At the hybrid DFT (HSE06) level, Si incorporated on the As sublattice (site 2 of 3) in Ga₆As₅Sb (Pmm2) (substituted fraction x = 1/20) (remark: doubtful: it includes the strain energy of another functional's geometry) shows a substitution energy of 1.72 eV.